Within CHGNet 0.3.0 (machine-learned potential), orthorhombic TiCuAl4 [Amm2] (-0.5% biaxial strain in the (001) plane) is found to have a volume of 15.0 Å³/atom.